First-principles data

When a surface Hf atom (bonded to 6 O, and to Cl of the adsorbate; 1.4 Å below the adsorbate-free surface's top heavy atom; one of 4 alike) beside intact adsorbed ZrCl4 on bare (-111) surface of monoclinic HfO2 (coverage 0.76 × 10¹⁴ cm⁻²) is calculated with r²SCAN ΔSCF on r²SCAN+rVV10 geometries (remark: its lab check passed, but had no case like this; partly dissociated, with a bond stretched by over 18%; its calibration, in a metal, may not carry over; less sure for a transition metal in a compound), the Hf 4f7/2 binding energy (referenced to the vacuum level of the adsorbate-free surface, calibrated to one measured line) is 21.60 eV.